First-principles data

crystal	system	functional	remark	energy relative to AbBcBbA BaAcAaB stacking [meV per unit cell]	spacing of the atomic planes bounding the van der Waals gap [Å]	electrostatic potential difference (vacuum above minus vacuum below) [mV]	interlayer shear mode frequency in the rigid-layer approximation [cm-1]	LB mode frequency (rigid-layer approximation) [cm-1]	interlayer electron transfer (bottom to top) [×10¹² cm⁻²]
bilayer of MoSiGeN4 (N-Ge-N-Mo-N-Si-N from the bottom) on MoSi2N4 in AbBcBbA CbBaBbC stacking	bottom-up stacking notation, uppercase anions, strained into a commensurate 1×1 cell	r²SCAN+rVV10	not checked against measurements	38.65	3.033	559.4	10.8	30.5	0.60